When Pd16Ta2Ti9 (space group Fmm2) (far configuration) is calculated with GGA-PBEsol, the density of states within about 0.4 eV of the Fermi level is 0.823 states/eV per atom and the interaction energy of the pair (negative for attraction) is 0.220 eV.

We ran r2SCAN+SOC on a lead-for-titanium substitution in tistarite (Ti2O3) (1 of 16 replaced) and found that its substitution energy is 6.14 eV.

We ran GGA-PBEsol on the (101) surface of Zr4CuGa (space group P4/mcc) (6.1 Å film) and found that its density of states within about 0.2 eV of the Fermi level is 1.290 states/eV per atom.

When CuAu5Ca6 (space group Cmmm) is calculated with HSE12s, the density of states within about 0.4 eV of the Fermi level is 0.582 states/eV per atom.

When Ni4Rh (space group I4/mmm) is calculated with PET-OMat-S (machine-learned potential), the volume is 11.5 Å³/atom.

When the (010) surface of In3Ga2As4Sb (space group Cm) (8.5 Å film) is calculated with DFT-LDA (remark: doubtful: it includes the strain energy of another functional's geometry), the surface energy is 0.65 J/m2.

When a phosphorus-for-sulfur substitution (6-fold site) in ZnSc3Ca3S8 (space group R-3m) (1 of 16 replaced) is calculated with GGA-PBEsol, the substitution energy is 1.38 eV.

We ran HSE on Si substituting for Au in L10 AuCu (space group P4/mmm) (1 in 16) (remark: doubtful: it relaxed to a cell whose proportions differ from the given one's by over 8%) and found that its density of states within about 0.4 eV of the Fermi level is 0.234 states/eV per atom.